Calculated properties

r²SCAN predicts that behierite (tantalum borate) has a high-frequency dielectric constant ε∞ of 4.78, a frequency of the lowest Γ-point optical mode of 162 cm-1 and an ω_max(Γ) with LO–TO splitting of 1164 cm-1.
PBEsol+U gives Li5V3O8 (C2/c, #15) a high-frequency dielectric constant ε∞ of 6.44, a frequency of the lowest Γ-point optical mode of 120 cm-1 and an ω_max(Γ) with LO–TO splitting of 712 cm-1.
r²SCAN gives Ba2CuO2Cl (R3m, #160) a high-frequency dielectric constant ε∞ of 3.57.
r²SCAN gives Sn2ClF7 (P4mm) a high-frequency dielectric constant ε∞ of 2.38.